Simulation summary

Q: What does ωB97M-V//ωB97X-D3(BJ) give for gaseous SiCl2(NCO) (name: dichloro(isocyanato)silicon)?
A: The Si 3s share of the extra electron's orbital in the relaxed anion is 32 %, the Si 3p share of the extra electron's orbital in the relaxed anion is 31 %, the Cl 3p share of the extra electron's orbital in the relaxed anion is 24 %, the N 2p share of the extra electron's orbital in the relaxed anion is 4 % and the root-mean-square radius of the extra electron's orbital in the relaxed anion is 2.0 Å.

Q: What does ωB97M-V//ωB97X-D3(BJ) give for gaseous SiF2Br (name: bromodifluorosilyl radical)?
A: The Si 3s share of the extra electron's orbital in the relaxed anion is 35 %, the Si 3p share of the extra electron's orbital in the relaxed anion is 26 %, the Br 4p share of the extra electron's orbital in the relaxed anion is 24 %, the F 2p share of the extra electron's orbital in the relaxed anion is 11 % and the root-mean-square radius of the extra electron's orbital in the relaxed anion is 2.0 Å.

Task: estimate the ωB97M-V//ωB97X-D3(BJ) result for gaseous SiFCl2 (name: dichlorofluorosilyl radical).
Answer: Si 3s share of the extra electron's orbital in the relaxed anion 35 %, Cl 3p share of the extra electron's orbital in the relaxed anion 28 %, Si 3p share of the extra electron's orbital in the relaxed anion 28 %, F 2p share of the extra electron's orbital in the relaxed anion 6 % and root-mean-square radius of the extra electron's orbital in the relaxed anion 1.9 Å